formula & symmetry & method & remark & top optical phonon [cm-1] \\
\hline
Nb-Rh-Ni compound NbRhNi & P6_3/mmc & HSE06 hybrid DFT & without LO-TO splitting & 265 \\